DFT results

Within PBEsol on rescaled r2SCAN geometries, a free-standing (11-20) slab, 1.13 nm thick, of MoP (P-6m2) (7 atomic layers, with 5.6 N atoms/nm² adsorbed in an ordered layer on the top face) (remark: not checked against measurements) is found to have an adsorption energy per N atom relative to ½ N2 (negative = bound, no ZPE) of -0.67 eV.